1. substitutional Pd at the Co site 0.7 Å below the Si-terminated CoSi2(111) surface: RPBE on rescaled rev-vdW-DF2 geometries (remark: the same calculation in rev-vdW-DF2 missed its lab check on pure metals; the thin clean slab is slightly more stable with its upper planes slid) energy to replace one cobalt atom with palladium, using solid palladium and ferromagnetic solid cobalt as reservoirs 0.07 eV, solute segregation energy (zero at the corresponding site 3.8 Å deep, negative where this site is more stable) -0.56 eV